2H-ZnSe by DFT-LDA → mean electron effective mass 0.09 m_e; vs observed: ZnSe (F-43m): electron mass = 0.16 m_e (298 K, density-of-states)
C12H14N4O6Zn [P-1, #2], at 0.5 GPa by HSE06+D3(BJ) → mean electron effective mass 1.70 m_e
kyanite (Al2SiO5), -3.6% biaxial strain in the (100) plane, other dimensions held by GGA-PBEsol → mean electron effective mass 0.42 m_e
Pb3Sb2O8 [C2/m, #12], -3% biaxial strain in the (001) plane by DFT-LDA → mean electron effective mass 0.39 m_e
Al3Cu3SeS5 [P31m, #157], on the lattice of Sc3Cu3SeS5 by HISS → mean electron effective mass 0.38 m_e
Ca4MgCdP2As2 [Cm], -0.5% biaxial strain in the (001) plane by r²SCAN → mean electron effective mass 0.40 m_e
RbIBr [Cm, #8] by GGA-PBEsol (remark: doubtful) → mean electron effective mass 0.36 m_e
Ba2FeNbO6 [Fm-3m, #225] by LAK (remark: doubtful) → mean electron effective mass 0.75 m_e
BeZn4Se2Te3 [R3m] by r²SCAN → mean electron effective mass 0.15 m_e
La4SnPbO10 [P2/m], +3% uniaxial strain along [010] by r²SCAN → mean electron effective mass 0.45 m_e
C2Sb2O6S2 [C2/c, #15], at 6 GPa by r2SCAN+D4+SOC → mean electron effective mass 0.89 m_e
La2ScGaO6 [C2/m, #12] by HSE → mean electron effective mass 0.79 m_e
ordered ZnS0.5Te0.5 [I-42d, #122] by r²SCAN → mean electron effective mass 0.14 m_e
CaZrSe3 [Pnma] by GLLB-SC → mean electron effective mass 0.58 m_e
COS [R3m, #160], +2% biaxial strain in the (10-10) plane by rVV10 → mean electron effective mass 1.48 m_e
In2ZrCl6 [R-3, #148] by rev-vdW-DF2 → mean electron effective mass 1.85 m_e